Calculated properties

When a 2-atom Co cluster on TiN(111) terminated by a complete NH layer at the positions of the next N layer (lowest-energy flat-lying configuration) is calculated with r²SCAN+rVV10 (remark: an idealized termination), the shortest Co-Co distance in the cluster is 2.73 angstrom, the shortest bond length to surface N is 1.86 angstrom, the cluster net charge from Bader analysis is 1.25 e, the net Hirshfeld spin moment of the cluster is 0.0 μ_B and the binding energy of the cluster to the surface, relative to the free cluster in the same frozen geometry (positive if bound) is 4.72 eV.

We ran rev-vdW-DF2//r²SCAN+rVV10 on an inhibitor layer of bis(dimethylamino)dimethylsilane (bound by SiMe2(NMe2)2 → SiC6H17N2* + ½ H2) on bare Co(0001) (1.47 nm² cell) (remark: r2SCAN+rVV10 missed its lab check on layers' densities and losses; another form might fill its gaps) and found that its differential adsorption reaction energy per molecule, 0 → 0.7 molecules/nm² (negative = exothermic) is -0.86 eV and its differential adsorption reaction energy per molecule, 0.7 → 1.4 molecules/nm² (negative = exothermic) is -0.47 eV.

We ran r²SCAN ΔSCF on r²SCAN+rVV10 geometries on a surface Ti atom (bonded to H and 8 Si, and to C of the adsorbate; level with the adsorbate-free surface's top heavy atom) beside reacted Ta(NMe2)5 (split into C8H24N4Ta (on Si and Ti) and C2H6N (on Ti)) on clean C54-TiSi2(001) (adsorption density 0.64 nm⁻²) (remark: its lab check passed, but had no case like this; the thin slab distorts; the surface is metastable, as it has a lower form; its calibration, in a metal, may not carry over; other products may be lower) and found that its Ti 2p3/2 binding energy (referenced to the Fermi level, calibrated to one measured line) is 453.76 eV.

We ran transition-state theory with Eckart tunneling on ωB97M-V//ωB97X-D3(BJ) on the gas-phase reaction Hf(CH3O)3Cp + Si(NH2)4 → Hf(NHSi(NH2)3)(CH3O)3 + CpH (second reactant: a molecular model of an amino group; surface modeled: silicon nitride) (remark: not checked against measurements; another of the model's groups binds in the highest saddle, which may lie too low) and found that its log10 of the per-collision reaction probability at 100 °C in the high-pressure limit is -14.4, its log10 of the per-collision reaction probability at 200 °C in the high-pressure limit is -12.8, its log10 of the per-collision reaction probability at 300 °C in the high-pressure limit is -11.8 and its log10 of the per-collision reaction probability at 400 °C in the high-pressure limit is -11.0.

When tetragonal HfO2:Ti (P42/nmc, Ti at 6.25% of cations) (+2% biaxial strain relative to the polar phase's (111) plane, lowest-energy orientation for this phase, one Hf30Ti2O64 SQS cell) is calculated with r²SCAN+rVV10 (remark: not checked against measurements; the tetragonal cell is distorted, and is tetragonal only on average), the shortest lattice parameter of the pseudocubic cell is 5.059 angstrom, the middle pseudocubic lattice parameter is 5.069 angstrom and the longest pseudocubic lattice constant is 5.195 angstrom.

When H–O bond cleavage in adsorbed OH, leaving H* and O*, on Al3Ta(110) with Al termination is calculated with harmonic transition-state theory on r²SCAN+rVV10//rev-vdW-DF2 (remark: the same calculation in rev-vdW-DF2 missed its lab check on barriers), the log10(k_f/s⁻¹) at 200 °C is 3.7, the log10(k_f/s⁻¹) at 300 °C is 5.3 and the log10(k_f/s⁻¹) at 400 °C is 6.4.

We ran r²SCAN+rVV10 on rev-vdW-DF2 geometries on lone tin atom on a free-standing one-layer 1H-NbS2 membrane with one vacant S column (two S atoms missing) (remark: this method missed its lab check; noisy, as this method makes the sheet falsely magnetic) and found that its penetration transition-state energy vs. free atom is -1.82 eV and its energy of the penetration transition state referenced to the adatom on the pristine sheet is 2.02 eV.

We ran ωB97X-D3(BJ) on an intermediate of the gas-phase ligand exchange TaI5 + BH3 → TaHI4 + BH2I (singlet, with both the old and the new bonds) and found that its Ta–I distance (bond broken in the reaction) is 2.77 angstrom, its Ta–I Mayer BO (bond cleaved in the reaction) is 0.73, its B–H distance (bond broken in the reaction) is 1.27 angstrom, its B–H Mayer BO (bond cleaved in the reaction) is 0.54, its r_Ta–H (bond formed during the reaction) is 1.96 angstrom and its Mayer bond index of the Ta-H bond that the reaction creates is 0.35.

We ran r²SCAN (VASP) on Ti on Ga's site at the intrinsic stacking fault on (111) in GaP (F-43m) (charge +1, relative to its site in the bulk on the polar fault's lower-energy side) (remark: not checked against measurements; uncertain by about 0.005 eV from the potential step across the fault) and found that its relative energy of the site with local hexagonal stacking 0.4 Å from the fault midplane on the cation-face side is -0.081 eV, its relative defect energy ΔE at a hexagonal (h) site 2.8 Å from the fault mid-plane towards the anion-polar face is -0.056 eV, its E_site at d = 3.6 Å from the fault center (cation-face side, cubic layer) is -0.034 eV, its relative energy of the site in a cubic-stacked layer 5.9 Å from the fault centre towards the anion-terminated face is -0.002 eV and its E_site at d = 9.9 Å from the fault center (cation-face side, cubic layer) is 0.003 eV.

We ran r²SCAN on the monoclinic polymorph of ZrO2 (space group P21/c) (lattice-matched to the polar phase's (001) plane under -3% biaxial strain, in its own preferred orientation by energy) (remark: not checked against measurements) and found that its mean strain-clamped static permittivity, electronic plus ionic is 18.8, its static permittivity normal to the film at fixed strain, with its long axis along the film's normal and its twofold axis in the film's plane is 16.0, its mean electronic dielectric constant is 4.89, its smallest principal component of the clamped static dielectric tensor is 15.7, its intermediate principal low-frequency dielectric constant at constant strain, ionic plus electronic is 19.8 and its largest eigenvalue of the static dielectric tensor at fixed strain is 20.8.

We ran r²SCAN+rVV10 on MoO2Cl2 adsorbed on a full inhibitor layer of trimethoxy(propyl)silane (bound by Si(nPr)(OMe)3 + H* → SiC5H13O2* + CH4O; 2.0 per nm²) on non-crystalline TiO2 with 4.1 surface OH groups per square nanometer (1.46 nm² supercell) (remark: not checked against measurements; one patch of a glass that a learned potential made) and found that its adsorption energy for molecular (undissociated) adsorption, negative if favourable is -1.34 eV.

When the aqueous cleavage of the Ge-Sn bond of GeH3-SnH3 (a cluster model of GeSn) by HF (3 further explicit waters, etchant at 1 mol/L, direct path with no adduct) is calculated with ωB97M-V/SMD//B3LYP-D4 (remark: this method missed its lab check), the free energy of activation ΔG_act (25 °C, max. rise from reactants or any prior minimum) is 143.5 kJ mol⁻¹, the log10 of the pseudo-first-order Eyring rate constant per bond in s⁻¹ at 25 °C and 1 mol/L etchant is -12.3 and the decimal logarithm of the second-order Eyring rate coefficient per bond in dm³ mol⁻¹ s⁻¹ at 25 °C and infinite dilution is -12.3.

We ran rev-vdW-DF2 on the band of the Si-H stretch of SiH bonded to two C and Si (one mode per cell) at the reacting site after the step C2H2(g) → C2H2* (at the two atoms of one dimer (bare Si and bare Si)) on otherwise H-covered 3C-SiC(001)-2×1 (cell area 1.5 nm²) (remark: the product may have lower forms) and found that its average bond length for the stretching mode is 1.505 angstrom.

We ran DD-PBE0 on HSE06 geometries on Ta at an interstitial site (Ta_i) in Si (charge +2, spin 3/2, about Td symmetry, nucleus: Ta with 10 Si at 2.49 to 2.79 Å, part of the defect and with the most spin) (remark: transition-metal guests' couplings missed their lab check; sensitive to the k-mesh; much of the isotropic part may be the PAW potential's error; the PAW potential made test molecules' isotropic parts too large; the orbital term is left out, and may be large; the isotropic part lacks core polarization) and found that its isotropic hyperfine coupling constant of ¹⁸¹Ta is -95.3 MHz.

When the gas-phase reaction SnMe3(NEtMe) → SnMe2(NEtMe) + Me is calculated with a collision-limit estimate on r²SCAN-D4//PBE0-D3(BJ) (remark: not checked against measurements), the log10(k∞,max/s⁻¹) at 200 °C is -8.2, the log10(k∞,max/s⁻¹) at 300 °C is -3.6 and the log10(k∞,max/s⁻¹) at 400 °C is -0.3.

When wurtzite GaN doped with 16.7% B on the cation sites ((0001) epitaxial film, +3% biaxial strain, alloy modeled by one Ga40B8N48 SQS, polarization reversal of 48 formula units along the lowest path found without constraints) is calculated with LDA (remark: not checked against measurements), the polarization switching barrier is 105.2 meV per formula unit.

When Si-terminated IrSi(011) slab (axes b < a < c) carrying adsorbed CHCHCCCH is calculated with rev-vdW-DF2, the net charge of the adsorbed species by Bader analysis is -1.62 e, the work function change upon adsorption at one adsorbate per 1.57 nm² is -0.21 eV and the highest-frequency harmonic mode of the adsorbate is 3079 1/cm.

When the isolated neutral Be–Ir diatomic system (lowest state found, E(AB) − E(A) − E(B)) is calculated with scalar-relativistic MP2 (remark: not checked against measurements), the interatomic potential at 0.15 Å is 8962.5 eV, the interatomic potential at 0.2 Å is 4937.2 eV, the interatomic potential at 0.25 Å is 3012.7 eV, the interatomic potential at 0.3 Å is 1973.8 eV, the interatomic potential at 0.35 Å is 1344.5 eV and the interatomic potential at 0.4 Å is 937.3 eV.

When the formation of the H2S⁺/O⁻ ion pair in electron collisions with free S(O)H2 molecules is calculated with PBE0-D3(BJ)//ωB97X-D3(BJ) (remark: not checked against measurements), the thermodynamic threshold energy at 0 K is 11.73 eV.

When interstitial H near the interface of amorphous HfO2 on monolayer MoS2 (0.3 Å into the monolayer MoS2 from interface 1, bonded to 1 O at charge +1, bonded to 1 Hf at charge -1) is calculated with TASK (remark: one site in one model; one charge is only metastable; the same calculation in HSE06 missed its lab check), the E_t − E_V (+1/0, ML MoS2) is 3.90 eV.

We ran optB88-vdW//r²SCAN+rVV10 on HfCl4 adsorbed on a full inhibitor layer of (3-aminopropyl)triethoxysilane (bound by APTES + H* → SiC7H18NO2* + C2H6O; 1.4 per nm²), less one molecule per cell, on non-crystalline SiO2 with 4.1 surface OH groups per square nanometer (1.45 nm² supercell) (remark: not checked against measurements; one patch of a glass that a learned potential made; the slab has a lower form) and found that its adsorption energy for molecular (undissociated) adsorption, negative if favourable is -1.74 eV.

We ran harmonic transition-state theory on optB88-vdW//rev-vdW-DF2 on the bond scission of adsorbed CH3NHC that gives CH3NC* and H* on iridium (111) (remark: the same calculation in rev-vdW-DF2 missed its lab check on barriers) and found that its log10(k_f/s⁻¹) at 200 °C is -0.5, its log10(k_f/s⁻¹) at 300 °C is 1.6, its log10(k_f/s⁻¹) at 400 °C is 3.2 and its log10 of the backward rate constant in site⁻¹ s⁻¹ at 300 °C and unit coverages is 2.3.

We ran r²SCAN+rVV10 on the reaction O-H* + O-InMe2* → (O)2InMe* + CH4 (later ligand exchange; following O-H* + InMe3 → O-InMe2* + CH4; the grafted In is bonded to one O and one OH of the surface) on hydroxylated α-Al2O3(0001), with 15.3 bridging OH per nm² (1.37 nm² cell) and found that its ZPVE correction to the activation barrier is -0.14 eV and its ΔZPE of reaction (to separated products) is -0.05 eV.

We ran HSE06 (relaxed in HSE06) on the O-site Cl dopant in amorphous InGaZnO (In/Ga/Zn = 1/1/4) (4-fold O site, pre-defect distances 1.97/1.97 Å to Zn and 2.08/2.48 Å to In) (remark: a learned potential made the glass; not checked against measurements; one site in one model; includes a lasting rearrangement of the glass) and found that its reaction energy for filling the oxygen vacancy with ½Cl2 (charge state 0 → +1, Fermi level at the CBM, negative if favorable) is -1.73 eV and its reaction energy for filling the oxygen vacancy with ½Cl2 (charge state +2 → +1, Fermi level at the CBM, negative if favorable) is -2.11 eV.